First-principles data

## MoF₂* + H* -> MoF* + HF* step on the Si-terminated tetragonal MoSi₂(112) slab
rev-vdW-DF2 results
remark: the surface itself rearranges
breaking Mo-F bond distance at the TS: 2.14 angstrom
forming F-H bond distance at the TS: 1.28 angstrom
rigid-slab imaginary frequency at the first-order saddle point, given as a positive number: 760 cm^-1
net Bader charge on the adsorbate in the activated complex: -0.26 e
E_ZPE(TS) − E_ZPE(IS): -0.08 eV

## the reaction MoF3* → MoF2* + F* on Si-terminated Mo3Si(110)
rev-vdW-DF2 results
remark: further bonds break past the saddle
breaking Mo-F bond distance at the TS: 2.54 angstrom
rigid-slab imaginary frequency at the first-order saddle point, given as a positive number: 80 cm^-1
net Bader charge on the adsorbate in the activated complex: -1.42 e
E_ZPE(TS) − E_ZPE(IS): -0.02 eV